Calculated properties

## orthorhombic AlCuSeTe (No. 24)
DFT (r2SCAN) results
V/N: 24.5 Å³/atom

## Mn2IrB2 (Cmmm)
optB88-vdW results
remark: doubtful: it includes the strain energy of another functional's geometry
E_f: -0.29 eV atom⁻¹

## orthorhombic In4AsSb3 (No. 25)
DFT (PBEsol) results
lowest optical phonon frequency at Γ (imaginary shown as negative): 35.66 cm⁻¹

## orthorhombic Ga3NP2 (No. 44)
hybrid DFT (HSE06) results
calculated direct band gap: 1.215 eV

## tetragonal Al3Ir2Fe (No. 123)
DFT (PBEsol) results
mean density of states in a window of roughly ±0.2 eV centred on E_F: 0.533 states/eV per atom
Hill-averaged shear modulus G_H: 135.6 GPa
Young's modulus (Voigt–Reuss–Hill average): 340.1 GPa
C11: 396.2 GPa
C12: 146.0 GPa
C13: 148.0 GPa

## rhombohedral AlGa4P2Sb3 (No. 160)
SevenNet-0 (machine-learned potential) results
V/N: 25.8 Å³/atom

## cubic RuRb2Br6 (No. 225)
OFR2 results
mean density of states in a window of roughly ±0.2 eV centred on E_F: 0.622 states/eV per atom
spin polarisation in the vicinity of the Fermi level: -99.99 %
maximum local spin moment: 1.392 μ_B

## trigonal GaCsAsH (No. 156)
HLE16 results
remark: doubtful
harmonic average of the effective mass of holes over crystal directions: 0.273 m_0

## tetragonal HgCa2NP (No. 123)
TM results
mean density of states in a window of roughly ±0.2 eV centred on E_F: 0.205 states/eV per atom

## tetragonal RhSc2Mg (No. 99), at 6 GPa
hybrid DFT (HSE06) results
lowest optical phonon frequency at Γ (imaginary shown as negative): 145.7 cm⁻¹

## MnFe2Rh (I4/mmm)
optPBE-vdW results
remark: doubtful
E_f: 0.09 eV atom⁻¹

## monoclinic SnCuYS3 (No. 11)
DFT-LDA results
remark: doubtful: it includes the strain energy of another functional's geometry
E_f: -1.20 eV atom⁻¹

## trigonal Ta2LiNaS4 (No. 164), -1.5% biaxial strain in the (0001) plane, other dimensions held
SCAN results
calculated direct band gap: 1.756 eV

## trigonal K3BrI2 (No. 164)
HSE12 results
V/N: 42.4 Å³/atom

## monoclinic TaGaSrS5 (No. 15)
DFT (r2SCAN) results
calculated band gap: 0.48 eV

## Mg2In2I3BrCl2 (Fmmm)
MS2 results
remark: doubtful: it includes the strain energy of another functional's geometry
E_f: -1.09 eV atom⁻¹